Calculated properties

Within DFT (r2SCAN), Zr at the (11-23)[1-100] symmetric tilt grain boundary in hcp Ru (substituting on the most compressed Ru site, one solute atom per 0.83 nm²) (remark: this method missed its lab check) is found to have a segregation energy from substitutional solution in bulk ruthenium (negative when the solute is bound) of -0.04 eV.